Simulation summary

C2/m β-Ga₂O₃ as a free-standing (100) film of 6 cation layers, clean 2×1 slab cell, 1 Al replacing Ga per 35 Å² cell, dopants in the surface cation layer, indices w.r.t. the 12.2 × 3.0 × 5.8 Å cell | r²SCAN on r²SCAN+rVV10 geometries (remark: the same calculation in r2SCAN+rVV10 missed its lab check) | segregation energy from the film's middle (negative if favorable) 0.179 eV per Al